Task: estimate the DFT-PBEsol result for KAgSiF₆ (P312) (remark: doubtful).
Answer: hole eff. mass (directional harmonic avg.) 7.924 m_0

Q: What does DFT (LDA) give for YAgS₂ (P-42₁m)?
A: The hole eff. mass (directional harmonic avg.) is 0.612 m_0.

Q: What does BEEF-vdW give for CaAg2SiSTe3 (Cm)?
A: The hole eff. mass (directional harmonic avg.) is 0.566 m_0.

Q: What does r²SCAN+D3(BJ)-ATM give for SrSnP2O8 (C2/m) (remark: doubtful)?
A: The hole eff. mass (directional harmonic avg.) is 2.067 m_0.